unsupported (0001)-oriented slab of 6 cation layers from the P-3m1 hexagonal polymorph of La₂O₃, 2×2 periodicity, unpassivated, Lu substituted for La at 1 per 53 Å² cell in cation layer 1 from the surface, orientation indexed to a = 3.9 Å, b = 3.9 Å, c = 6.1 Å by LDA on r2SCAN+rVV10 geometries (remark: not checked against measurements) → solution energy (taking up bixbyite Lu2O3 and giving off hexagonal La2O3) 1.140 eV per Lu, E_vac offset change vs. undoped film (dopant-side face − far face) -0.18 eV
free-standing (101) slab of tetragonal (P42/nmc) Hf₀.₅Zr₀.₅O₂ with 6 cation layers, indexed on a 3.6 × 3.6 × 5.2 Å cell, Hf and Zr in alternate planes, bare, 2 Lu for Hf and 1 O vacancy per 45 Å² cell, dopants in the outermost cation layer by one-shot HSE06 on r2SCAN+rVV10 orbitals and geometries (remark: not checked against measurements; the doped film is only metastable) → Lu doping energy relative to bixbyite Lu₂O₃ as reactant and monoclinic HfO₂ as product -0.583 eV per Lu
free-standing (101) slab of tetragonal (P42/nmc) ZrO₂ with 6 cation layers, hkl for a 3.6 × 3.6 × 5.2 Å cell, adsorbate-free, 2 Zr → Lu substitution + 1 O vacancy per 45 Å² cell, Lu in cation layer 1 from the surface by r2SCAN on r2SCAN+rVV10 geometries (remark: not checked against measurements) → Lu doping energy relative to bixbyite Lu₂O₃ as reactant and monoclinic ZrO₂ as product -0.383 eV per Lu, E_vac offset change vs. undoped film (dopant-side face − far face) -0.30 eV